{"compound": "TaNb3N4", "space_group": "Pmm2", "method": "MACE-MPA-0 (machine-learned potential)", "formation energy [eV/atom]": -1.10}
{"compound": "SbNbC2", "system": "two-dimensional crystal, bilayer, 180° twist, Sb on top of Sb", "method": "PBE+D3(BJ)", "lattice constant a [Å]": 3.394, "mean distance to the nearest neighbour [Å]": 2.094, "height between the outermost atoms [Å]": 10.55, "spacing of the two layers' centres [Å]": 6.892}
{"compound": "Mn2CuCoSnGe", "space_group": "P-6m2", "system": "superlattice with a 1 + 1 repeat", "method": "PET-OMat-S (machine-learned potential)", "volume [Å³/atom]": 14.2}
{"compound": "Bi2Te2Se", "system": "sheet, two layers, parallel, Te over Bi", "method": "DFT-HSE06", "electron affinity [eV]": 4.43}